crystal  symmetry  theory  energy of formation [eV/atom]  observed
Ca₄Al₂(CO₃)(OH)₁₂·5H₂O  P1, triclinic  r2SCAN+rVV10  -1.77  formation enthalpy = -8250 kJ/mol for Ca4Al2(CO3)(OH)12(H2O)5, or -1.745 eV/atom (298 K)
Ta₄MnGe  P4/mcc, tetragonal  r²SCAN  -0.18  -
Sr5Mg4Ga4  I4/m  r²SCAN  -0.32  -
La₃Au₉In₂  Immm, orthorhombic  r²SCAN  -0.69  -
Bi₂CoGaO₆  Cm, monoclinic  r2SCAN+U  -1.51  -
Ca8As5S  I-4  r2SCAN+rVV10  -1.51  -
Rb₂Na₄Be₂O₅  P4₂/mnm, tetragonal  r²SCAN  -1.89  -
Y₆SbAs₃Se₂  C2/m, monoclinic  r2SCAN+rVV10  -1.88  -
KAgOsBr₆  P312, trigonal  r2SCAN+rVV10  -0.61  -
Pd8Sn2P  C2/m  r²SCAN  -0.49  -
Na₂ScInI₆  R3, rhombohedral  r2SCAN+rVV10  -1.22  -
La₃RuSn₂  Pnma, orthorhombic  r²SCAN  -0.73  -
Ca2Au2In3Ga  Cm  r²SCAN  -0.63  -
Ca₂Zn₃GaGe₄  P-4m2, tetragonal  r²SCAN  -0.34  -
Ac₃Al₄Sn₂  C2/m, monoclinic  r²SCAN  -0.61  -
RbCuVTe₃  P2₁/m, monoclinic  r2SCAN+rVV10  -0.62  -